First-principles data

SrCaRh4Sn4 (space group Cmmm) | DFT (PBEsol) | density of states within about 0.4 eV of the Fermi energy 0.448 states/eV per atom | G_Hill 36.55 GPa | Hill-averaged Young's modulus 96.66 GPa | highest Gamma-point phonon wavenumber of the calculated cell 233.5 cm^-1 | mixing enthalpy with respect to I4/mmm SrRh2Sn2 and I4/mmm CaRh2Sn2 1.297 meV atom⁻¹ | Hill-averaged Poisson ratio 0.322
D022 VNi3 (space group I4/mmm) | rVV10 | density of states within about 0.4 eV of the Fermi energy 0.838 states/eV per atom
Mn9CoPt2 (space group P-3m1) | DFT (r2SCAN) (remark: not the ground state) | density of states within about 0.4 eV of the Fermi energy 0.979 states/eV per atom | DOS spin polarization near E_F -1.77 % | highest spin moment of any atom 3.426 Bohr magnetons
Ni4In5Sn3 (space group P-43m) | DFT (PBEsol) (remark: doubtful: the k-mesh, or the interpolation on it, may be too coarse) | density of states within about 0.4 eV of the Fermi energy 0.454 states/eV per atom
MoMnIrGe (space group Imm2) | DFT (PBEsol) (remark: doubtful) | density of states within about 0.4 eV of the Fermi energy 0.389 states/eV per atom | DOS spin polarization near E_F 35.23 % | highest Gamma-point phonon wavenumber of the calculated cell 263.2 cm^-1 | highest spin moment of any atom 2.657 Bohr magnetons
NiCu4 (space group C2/m) | DFT (LDA) | density of states within about 0.4 eV of the Fermi energy 0.550 states/eV per atom
Cr3WSb8 (space group P422), (110) plane strained biaxially by -3.6%, remaining dimensions unchanged | DFT (PBEsol) | density of states within about 0.4 eV of the Fermi energy 0.735 states/eV per atom | DOS spin polarization near E_F 13.33 % | highest spin moment of any atom 1.877 Bohr magnetons | E(ε) − E(0) 39.62 meV atom⁻¹ | mean in-plane stress σ_∥ (positive = tensile) -8.909 GPa
MgCd2Nd (space group Fm-3m) | PBEsol+U (remark: doubtful: the run may have ended in a false, metastable or unconverged electronic or spin state) | density of states within about 0.4 eV of the Fermi energy 1.411 states/eV per atom | DOS spin polarization near E_F 55.34 % | highest spin moment of any atom 3.601 Bohr magnetons
ZrTaSi (space group P4/nmm) | DFT (PBEsol) | density of states within about 0.4 eV of the Fermi energy 0.486 states/eV per atom | highest Gamma-point phonon wavenumber of the calculated cell 358.2 cm^-1
Hf4IrAu (space group P4/mmm) | optB88-vdW | density of states within about 0.4 eV of the Fermi energy 0.585 states/eV per atom
ZrWCoSi2 (space group F222) | mBEEF | density of states within about 0.4 eV of the Fermi energy 0.617 states/eV per atom | DOS spin polarization near E_F -13.88 % | highest spin moment of any atom 1.511 Bohr magnetons
Ta3C2 (space group P4/mbm) | AM05 | density of states within about 0.4 eV of the Fermi energy 0.402 states/eV per atom